First-principles data

With SCAN+rVV10, we obtain for V_S[0] (site 1 of 2) in SnSSe (R3m) (24-atom host supercell) a calculated energy gap between occupied and unoccupied states of 0.132 eV.

Calculations on S_B in YIr4B4 (P4_2/n) (1 in every 16 substituted) with DFT-PBEsol yield a substitution energy of 0.87 eV.

With DFT (r2SCAN), we obtain for K2NiF4-type Ca2GeO4 (I4/mmm) (remark: doubtful) a directional harmonic mean hole mass ⟨1/m_h*⟩⁻¹ of 1.284 mₑ.

With DFT-PBEsol, we obtain for Sr2CdTeO6 (C2/m) an average volume per atom of 13.7 Å3/atom.

Calculations on LaAg2Zn2 (I4/mmm) with hybrid DFT (HSE06) yield a calculated band gap E_g of 0.00 eV.

Calculations on NbV2Ga3F18 (P-1) with WC yield a directional harmonic mean hole mass ⟨1/m_h*⟩⁻¹ of 0.776 mₑ.

With DFT-PBEsol, we obtain for Sb_Ti in δ′-dititanium nitride (1 in every 20 substituted) a substitution energy of 4.37 eV.

With DFT (LDA), we obtain for As_Se in zinc gallium selenide (P-42m) (1 in every 16 substituted) (remark: doubtful: it includes the strain energy of another functional's geometry) a substitution energy of 1.75 eV.

With r²SCAN+D3(BJ)+SOC, we obtain for the (101) face of Ca3La4 (I4/mmm) (3.7-Å-thick slab) (remark: doubtful: the cells may differ in a second way, such as a distortion that only some of them made, so their differences needn't come from the stated change) a density of states within about 0.2 eV of the Fermi energy of 1.415 states/eV per atom.

Calculations on MnPdCoNi5 (Amm2) with DFT-PBEsol yield a formation energy from the elements of 0.02 eV atom⁻¹.

With DFT-PBEsol, we obtain for the (100) face of Co5Pt4Ni4 (I4/m) (9.2-Å-thick slab) a work function Φ of 5.02 eV.

Calculations on CoAlF6 (R-3) with r²SCAN+rVV10 yield a net magnetic moment μ of 0.50 μB per atom.

With DFT-PBEsol, we obtain for Bi_Si in Ag2ZnSiTe4 (I-4) (1 in every 5 substituted) a calculated largest E_g near the Fermi energy of 0.569 eV and a calculated energy gap between occupied and unoccupied states of 0.000 eV.

With DFT (r2SCAN), we obtain for the (001) surface of TaW5Mo6 (Immm) (20.1 Å film) a surface energy per unit area of 3.29 J m-2.

With hybrid DFT (HSE06), we obtain for S_O (site 2 of 2) in Ca2MgO3 (Immm) (1 in every 15 substituted) a calculated largest E_g near the Fermi energy of 5.213 eV and a calculated energy gap between occupied and unoccupied states of 5.213 eV.

With MS0, we obtain for C_i[0] in La4Pt (I4/m) (25-atom host supercell) a density of states within about 0.4 eV of the Fermi energy of 1.166 states/eV per atom.